DFT results

[LDA] cubic InSrZn2 (space group F-43m, no. 216) (remark: doubtful): Fermi velocity averaged over the Fermi surface = 10.04 10⁵ m/s